DFT results

BaRhRuSn2 (P4/nmm); DFT (LDA) (remark: doubtful: the k-mesh, or the interpolation on it, may be too coarse); DOS near E$_F$ (about ±0.2 eV): 0.745 states/eV per atom
Ir-Ni-Cu-Al compound Ir$_2$NiCuAl$_6$ (Amm2); DFT (LDA); DOS near E$_F$ (about ±0.2 eV): 0.341 states/eV per atom
Mo-Pt compound Mo$_3$Pt$_5$ (Cmmm); r2SCAN+D3(BJ); DOS near E$_F$ (about ±0.2 eV): 1.007 states/eV per atom; energy relative to the P4/mmm phase: 116.3 meV per atom
PbGaZn$_4$Ag$_2$Ba$_2$ (C2), uniaxial strain ε = -1.6% along [010]; DFT-r2SCAN; DOS near E$_F$ (about ±0.2 eV): 0.413 states/eV per atom; strain-induced change in total energy: 0.642 meV per atom; applied uniaxial stress (σ > 0 for tension): -0.699 GPa